DFT results

Formula & Case & Functional & Remark & Result \\
\hline
a free-standing (011) film of 8 cation layers cut from polar orthorhombic (Pca21) ZrO2 & polar axis c, with 1 × (O replaced by 2 F) on each face per 38 Å² cell, faces named by its polarization as cut & LDA on r²SCAN+rVV10 geometries & not checked against measurements; the film left that phase as it relaxed, and what it became depends on the search; the bare film is only metastable & surface reaction energy for HF on the bare film, per O swapped for 2 F with H2O eliminated (negative if downhill) -3.083 eV \\
an α-In2Se3-type monolayer of Ga2SSe2 (Se-Ga-S-Ga-Se from the bottom) & uniform polarization reversal at fixed lattice & PBEsol & not checked against measurements & switching barrier 71.47 meV per 5-atom cell \\
O adsorbed at 0.8 per nm² on Ge(100)-(2×1) with one H terminating each dimer atom & removal of one surface atom as Ge(g), cell area 1.28 nm² & rev-vdW-DF2//r²SCAN+rVV10 & not checked against measurements; an upper bound & E_removal (easiest site found, any ligands from the surface) 4.71 eV \\
non-crystalline Ga2O3 & O atom (bonded to 3 Ga at 1.86 to 2.00 Å), quenched structure 7, no defects & HSE06 on r²SCAN geometries & such values missed their lab check; a learned potential made the glass & NQCC C_Q for ¹⁷O 6.46 MHz \\
glassy GeS2 & reaction S-S + CH3OH → S-OCH3 + H-S of one molecule with one S-S bond, at one 2.06 Å bond picked for a low product, with the attacked S bonded to 1 S and 1 Ge, and the leaving S to 1 S and 1 Ge at an angle of 95° to the bond & transition-state theory on r²SCAN+rVV10 & not checked against measurements; a learned potential made the glass; the highest of 2 saddles; no tunnelling or back reaction & base-10 logarithm of the ZPE-inclusive rate prefactor in s⁻¹ at 900 °C 13.1 \\
gas-phase protolysis Ti(N(CH3)2)4 + (CH3)3CNH2 → Ti((CH3)3CNH)(N(CH3)2)3 + HN(CH3)2 & - & PBE0-D3(BJ)//ωB97X-D3(BJ) & the same calculation in ωB97M-V missed its lab check on activation energies & enthalpic barrier at 298 K from infinitely separated reactants along the singlet reaction path 42.2 kJ/mol \\
breaking of the Zn-S bond in a cluster model of ZnS, Zn(OH)(H2O)2-SH, on reaction with H3PO4 in the aqueous phase & 3 additional explicit water molecules, 1 M etchant, pathway in which the metal first binds the incoming group & r²SCAN-D4/SMD//B3LYP-D4 & this method missed its lab check; the metal has fewer neighbors than in many solids, so may react far more easily than its film; the metal may hold too few waters; ωB97M-V's barriers on metals are below measured ones & largest free energy barrier at 25 °C measured from the reactants or any preceding minimum 53.5 kJ/mol; log10 of the Eyring rate constant per bond (s⁻¹) at 25 °C and 1 M etchant 3.4 \\
interstitial C near the interface of Si4O5N2 on Si(001) & 0.7 Å into the Si from interface 2, bonded to 1 H + 3 Si at charge +2, bonded to 3 Si at charge -2 & HISS & one site in one model; includes a wider rearrangement of the stack; its rebonding leaves an atom further out short of a bond; the defect moves or rebonds away from this site; the same calculation in HSE06 missed its lab check & effective correlation energy U (negative for negative-U behavior), charge state 0 1.17 eV \\
Ti(OiPr)4 adsorbed on bare In0.5Ga0.5As(110) & coverage 0.51 per nm², intact & ωB97M-V//r²SCAN+rVV10 & the same calculation in r2SCAN+rVV10 missed its lab check; the alloy is an ordered stand-in & E_ad (negative values indicate attraction to the surface) -1.98 eV \\
anatase-phase TiO2 (space group I41/amd) with 6.25% of the Ti atoms replaced by Sb (1.8×10²¹ cm⁻³) & neutral dopants on a regular lattice, r2SCAN cell of the dopant-free crystal, SOC off & r2SCAN & not checked against measurements & electron–dopant scattering potential (rms matrix element × cell volume) for states 0.66 Å⁻¹ apart and 0.12 eV from the band edge 39 eV Å³ \\
alpha-cristobalite SiO2 (101) surface carrying 4.9 × 10¹⁴ single silanols/cm² & band of the antisymmetric Sn-N stretch of N bonded to two C and Sn (mixed with the skeletal bend at N bonded to two C and Sn; 2 modes per cell) at the reacting site after the step O-SiMe3* + Sn(NMe2)4 → O-Sn(NMe2)3* + SiMe3(NMe2) (earlier: SiMe3(NMe2) binds at O-H and loses NMe2 as HNMe2), simulation cell of 1.6 nm² & PBEsol & not checked against measurements; the product may have lower forms; rough, from few k-points & sum of the two in-plane components of the infrared intensity per cell 83 km/mol \\
polar orthorhombic (Pca21) ZrO2 with Be on 3.12% of the cation sites and compensating vacancies on 1.56% of the O sites & (001) film at +2% biaxial strain, one quasi-random Zr31BeO63 cell, uniform polarization reversal with oxygen crossing the cation planes, through Pbcm & r²SCAN+rVV10 & this method missed its lab check; real films switch at far lower fields & E_c,int from the path's maximum slope, forward direction 21.2 MV/cm; intrinsic E_c from the steepest slope of the path (backward) 12.2 MV/cm \\